DFT results

Within r²SCAN, the (011) surface of Nb4Al (Fmmm) is found to have a work function of 3.89 eV.
Within r²SCAN, the (001) surface of YPt5Al (P4/mmm) is found to have a work function of 4.46 eV.
Within GGA-PBEsol, the (1 1 0) surface of Sb2 Zr1 (I4/mcm) is found to have a work function of 4.42 eV.
Within GGA-PBEsol, the (2 1 0) surface of Nb4 S4 Si1 (I4/mcm) is found to have a work function of 5.43 eV.
Within r²SCAN, the (0001) surface of Pa1 Pt3 (P63/mmc) is found to have a work function of 4.41 eV.
The (1 1 2) surface of Gd1 Mg1 Sn1 (I4/mmm) was studied in r²SCAN, where its work function equals 4.06 eV.
The (1 2 0) surface of Al1 Mn2 O6 (Pbcn) was studied in r²SCAN, where its work function equals 6.99 eV.
Within r²SCAN, the (10-11) surface of NiPt2Be3 (P-3m1) is found to have a work function of 4.84 eV.